Compound; Space group; System; Theory; E_vac − EF [eV]
Ba1 Cs2 Ir1(001) surface; #63; -; r²SCAN+rVV10; 1.93
NaRuO2; C2/m; (10-1) surface; r2SCAN meta-GGA; 3.01